DFT results

tetragonal Zn2HgCdSe4 [I-4, tetragonal]; DFT-PBEsol; E_f: -0.52 eV/atom